c-Si, Ni_Si defect, most stable configuration of each charge state by DD-r²SCAN (remark: the spin is unsure) -> relaxation volume for q = -1, E_F at the VBM -7.8 Å3, relaxation volume at charge -1, Fermi level at the bottom of the conduction band -5.0 Å3, min. slope of formation energy vs. (001) biaxial tensile strain across orientational variants of the defect, q = -1, E_F = VBM -58 meV/%, maximum dE_f/dε over defect orientations for biaxial tensile strain in the (001) plane, q = -1, E_F at the VBM 120 meV/%, strain derivative of the defect formation energy for uniaxial stress along [110] (tensile strain positive), charge state -1, E_F at the VBM, minimum over defect orientations -69 meV/%, max ∂E_form/∂ε for [110] uniaxial stress, tension positive, maximum taken over orientations, charge state q = -1, ε_F = VBM 56 meV/%
ZB InP, C_P defect, most stable configuration of each charge state by DFT (r2SCAN) -> relaxation volume for q = -1, E_F at the VBM -22.3 Å3, relaxation volume at charge -1, Fermi level at the bottom of the conduction band -36.0 Å3, strain derivative of the defect formation energy, dE_f/dε, for biaxial tension in the (001) plane, q = -1, E_F at the VBM 86 meV/%, slope of defect formation energy vs. tensile strain, uniaxial stress along [110], charge -1, Fermi level at the valence band edge 43 meV/%
Rh [Fm-3m], Ti on Rh's site by DFT (r2SCAN) -> ΔV_rel, 216-site supercell 1.1 Å3, d_min(defect–Rh) 2.68 angstrom, Bader charge on the Ti point-defect atom 1.56 e
alpha-Ge, Ptᵢ defect, in the lowest-lying minimum on its diffusion path by DFT (r2SCAN) (remark: this method missed its lab check) -> relaxation volume in charge state 0 17.7 Å3
osbornite (TiN), Pt_Ti-V_Ti associate, in the lowest-lying minimum on its diffusion path by DFT (PBEsol) (remark: not checked against measurements) -> relaxation volume ΔV_rel 4.8 Å3
zinc-blende Si₀.₅Ge₀.₅, Coᵢ defect, ordered alloy, lowest-energy configuration along the migration path by hybrid DFT (HSE06) (remark: a rival form or path lies close; not checked against measurements) -> relaxation volume for q = +1, E_F at the VBM 5.8 Å3, relaxation volume at charge +1, Fermi level at the bottom of the conduction band 3.0 Å3
RuAl [Pm3̄m], migration of the S interstitial, at the energy maximum along the 3D migration pathway, 4 Ru and 3 Al around S, host Ru pushed off regular sites by DFT (r2SCAN) (remark: rough, from a coarse k-mesh) -> relaxation volume ΔV_rel 21.7 Å3
alpha-Al2O3 [R-3c], vacancy of Al next to a vacancy of O, in its lowest form at each charge by HSEsol (remark: not checked against measurements) -> relaxation volume for q = -1, E_F at the VBM 4.1 Å3, relaxation volume at charge -1, Fermi level at the bottom of the conduction band -3.9 Å3, strain derivative of the defect formation energy, dE_f/dε, for biaxial tension in the (001) plane, q = -1, E_F at the VBM -173 meV/%, strain derivative of the defect formation energy for uniaxial stress along [100] (tensile strain positive), charge state -1, E_F at the VBM, minimum over defect orientations -97 meV/%, max ∂E_form/∂ε for [100] uniaxial stress, tension positive, maximum taken over orientations, charge state q = -1, ε_F = VBM -9 meV/%
4H-SiC [P63mc], interstitial F next to interstitial O, in its lowest form at each charge by DFT (r2SCAN) (remark: not checked against measurements) -> relaxation volume for q = -1, E_F at the VBM 16.7 Å3, relaxation volume at charge -1, Fermi level at the bottom of the conduction band 16.3 Å3, strain derivative of the defect formation energy, dE_f/dε, for biaxial tension in the (001) plane, q = -1, E_F at the VBM -174 meV/%, strain derivative of the defect formation energy for uniaxial stress along [100] (tensile strain positive), charge state -1, E_F at the VBM, minimum over defect orientations -86 meV/%, max ∂E_form/∂ε for [100] uniaxial stress, tension positive, maximum taken over orientations, charge state q = -1, ε_F = VBM -38 meV/%
wurtzite AlN [P6₃mc], O_N-Zn_Al associate, most stable configuration of each charge state by hybrid DFT (HSE06) (remark: not checked against measurements) -> relaxation volume in charge state 0 2.8 Å3, dE_f/dε for biaxial strain in the (001) plane, tension positive, q = 0 -54 meV/%, dE_f/dε for uniaxial stress ∥ [100] (ε > 0 in tension, q = 0, min. over orientations) -23 meV/%, dE_f/dε for uniaxial stress ∥ [100] (ε > 0 in tension, q = 0, max. over orientations) -13 meV/%
monoclinic ZrO₂, Tc_Zr defect, most stable configuration of each charge state by DD-r²SCAN (remark: not checked against measurements) -> relaxation volume for q = +1, E_F at the VBM -7.3 Å3, relaxation volume at charge +1, Fermi level at the bottom of the conduction band -6.9 Å3
hexagonal close-packed Ti, Al_Ti-V_Ti associate, in the lowest-lying minimum on its diffusion path by DFT (r2SCAN) (remark: a rival form or path lies close; the same calculation in PBEsol missed its lab check) -> relaxation volume ΔV_rel -8.7 Å3
cubic Y₂O₃, F_O-N_O associate, most stable configuration of each charge state by DD-r²SCAN (remark: not checked against measurements) -> relaxation volume in charge state 0 3.8 Å3, biaxial strain coefficient of the defect formation energy ((001) plane, tensile positive), lowest value over all orientations, charge state 0 -39 meV/%, largest (most positive or least negative) strain derivative of the formation energy among defect orientations, (001) biaxial tension, q = 0 -34 meV/%, dE_f/dε for uniaxial stress ∥ [110] (ε > 0 in tension, q = 0, min. over orientations) -32 meV/%, dE_f/dε for uniaxial stress ∥ [110] (ε > 0 in tension, q = 0, max. over orientations) 1 meV/%
m-HfO₂, N_O-V_O associate, in the lowest-lying minimum on its diffusion path by hybrid DFT (HSE06) (remark: a rival form or path lies close; not checked against measurements) -> relaxation volume for q = -1, E_F at the VBM 0.8 Å3, relaxation volume at charge -1, Fermi level at the bottom of the conduction band 0.7 Å3
Ni₂Al₃ [P3̄m1], C bound to the Al vacancy, most favorable of the nonequivalent Al sites, C surrounded by 4 Ni and 1 Al atoms by DFT (r2SCAN) (remark: rough, from a coarse k-mesh) -> relaxation volume ΔV_rel -8.0 Å3
ordered Hf₀.₅Zr₀.₅O₂ [Pc], Pdᵢ defect, ordered alloy, lowest-energy configuration along the migration path by hybrid DFT (HSE06) (remark: a rival form or path lies close; not checked against measurements) -> relaxation volume in charge state 0 15.3 Å3
wurtzite GaN [P63mc], Ge on Ga's site next to a vacancy of N, in its lowest form at each charge by hybrid DFT (HSE06) (remark: not checked against measurements) -> relaxation volume for q = +1, E_F at the VBM -0.5 Å3, relaxation volume at charge +1, Fermi level at the bottom of the conduction band 5.6 Å3, strain derivative of the defect formation energy, dE_f/dε, for biaxial tension in the (001) plane, q = +1, E_F at the VBM 106 meV/%, slope of defect formation energy vs. tensile strain, uniaxial stress along [100], charge +1, Fermi level at the valence band edge 36 meV/%
beta-Si₃N₄, O_N-O_N associate, most stable configuration of each charge state by hybrid DFT (HSE06) (remark: the pair may not be bound; not checked against measurements) -> relaxation volume for q = +2, E_F at the VBM -2.1 Å3, relaxation volume at charge +2, Fermi level at the bottom of the conduction band 2.3 Å3, strain derivative of the defect formation energy, dE_f/dε, for biaxial tension in the (001) plane, q = +2, E_F at the VBM 62 meV/%, slope of defect formation energy vs. tensile strain, uniaxial stress along [100], charge +2, Fermi level at the valence band edge 18 meV/%
InGaZnO4 [P2/m], N on O's site next to a vacancy of O, with its cations ordered, in its lowest form at each charge by DD-r²SCAN (remark: not checked against measurements) -> relaxation volume for q = -1, E_F at the VBM -3.7 Å3, relaxation volume at charge -1, Fermi level at the bottom of the conduction band -7.4 Å3, strain derivative of the defect formation energy, dE_f/dε, for biaxial tension in the (001) plane, q = -1, E_F at the VBM 59 meV/%, slope of defect formation energy vs. tensile strain, uniaxial stress along [100], charge -1, Fermi level at the valence band edge 33 meV/%
TiSi₂ [Cmcm], H substituting for Si in an off-center position, Si (4c), 1NN: Si, 2.38 Å by DFT (r2SCAN) -> ΔV_rel, 216-site supercell -3.6 Å3, d_min(defect–Ti) 2.02 angstrom, displacement of the H defect atom from its site center 1.18 angstrom, Bader charge on the H point-defect atom -0.47 e
NiAl [Pm3̄m], P bound to the Al vacancy, P coordinated by 8 Ni and 6 Al by DFT (r2SCAN) (remark: rough, from a coarse k-mesh) -> relaxation volume ΔV_rel -1.7 Å3
Ni5Al3 [Cmmm], Ni vacancy, the 4e Ni site, with the a axis shorter than b by DFT (r2SCAN) -> ΔV_rel, 192-site supercell -2.6 Å3, separation between the vacancy center and the closest aluminum atom 2.36 angstrom
hexagonal La₂O₃, Zrᵢ defect, in the lowest-lying minimum on its diffusion path by DFT (PBEsol) (remark: not checked against measurements) -> relaxation volume for q = +4, E_F at the VBM 38.4 Å3, relaxation volume at charge +4, Fermi level at the bottom of the conduction band 39.8 Å3
CuAl [C2/m], V_Al defect, β = 125° cell setting, Wyckoff site with 4 equivalent positions per conventional cell, site symmetry m, lowest among such forms found by DFT (r2SCAN) -> ΔV_rel, 100-site supercell -3.6 Å3